Computed values

At the PBEsol level, the (11-20) surface of 9R-ZnS (R3m) (3.8 Å film) shows a surface energy of 0.41 J/m².

According to r2SCAN, BeZn5O6 (P31m) has a computed widest gap near the Fermi level of 1.721 eV and a computed gap between filled and empty levels of 1.721 eV.

At the LDA level, tetragonal FeCoNi(100) (I4mm) (6.2 Å film) shows a density of states within about 0.2 eV of the Fermi level of 1.122 states/eV per atom, a spin polarisation near the Fermi level of -68.78 % and a largest spin moment on one atom of 2.951 μB.

At the LDA level, triclinic Sn3Se2S4 (P-1) (remark: doubtful) shows a mean electron mass of 0.30 electron masses.

At the PBE level, Nb3As (Pm-3n) shows a density of states within about 0.4 eV of the Fermi level of 0.557 states/eV per atom.

According to PBEsol, a Pb-on-Ga substitution (Pb_Ga) in orthorhombic GaAlN2 (Pmn21) (1 in 8) has a lattice constant a of 3.179 Å, a lattice constant b of 5.519 Å, a lattice constant c of 5.162 Å, a mean distance from the doped site to its 4 nearest neighbours of 2.243 Å and a change in volume per atom of 3.555 %.

According to PBE, a Cd-on-Na substitution (Cd_Na) in cubic NaLi7O4 (P-43m) (1 in 4) has a net spin moment of the cell of 0.998 μB and a largest spin moment on one atom of 0.172 μB.

At the LDA level, orthorhombic CaPtGa(010) (Pnma) (8.8 Å film) (remark: doubtful: it includes the strain energy of another functional's geometry) shows a surface energy of 1.17 J/m².

According to LAK, monoclinic Hf4ZrTiN4 (Pm) has a computed band gap of 0.00 eV.

At the RPBE level, the (100) surface of Ti2Mo2CN (I-4m2) (4.2 Å film) shows a work function of 3.35 eV.

According to PBE+D3(BJ), rhombohedral Sb(10-11) (R-3m) (7.2 Å film) has a density of states within about 0.2 eV of the Fermi level of 0.110 states/eV per atom.

According to PBE, cubic HfOS(001) (P213) (8.4 Å film) (remark: doubtful: it includes the strain energy of another functional's geometry) has a surface energy of 1.44 J/m².